DFT results

bromide of Millon's base (Hg2NBr) was studied in r2SCAN+D4, where its magnetization M equals 0.0 Bohr magnetons per atom.
Within HSE06, NaZnAuO2 (P4/nmm) is found to have a magnetization M of 0.0 Bohr magnetons per atom.
K2CS3 (C2/m) was studied in r2SCAN, where its magnetization M equals 0.0 Bohr magnetons per atom.
LiMnVF6 (P312) was studied in PBE, where its magnetization M equals 0.3 Bohr magnetons per atom.
Zr3TiNi2 (Fmm2) was studied in PBE, where its magnetization M equals 0.0 Bohr magnetons per atom.
Within r2SCAN, BaLa2PtO5 (P4/mbm) is found to have a magnetization M of 0.0 Bohr magnetons per atom.
Within r2SCAN, Sr2MnOsO6 (I-4) (remark: the magnetic order is undecided) is found to have a magnetization M of 0.4 Bohr magnetons per atom.
CuS8 (P2_12_12) was studied in PBE, where its magnetization M equals 0.0 Bohr magnetons per atom.
Within PBE, Ba2CuBS4 (Fddd) is found to have a magnetization M of 0.0 Bohr magnetons per atom.
Within HSEsol, K2CuAuCl6 (I4/m) is found to have a magnetization M of 0.0 Bohr magnetons per atom.
Zr2Cu (C2/m) was studied in r2SCAN, where its magnetization M equals 0.0 Bohr magnetons per atom.
Within r2SCAN+rVV10, Hg3AsS4Cl (R3m) is found to have a magnetization M of 0.0 Bohr magnetons per atom.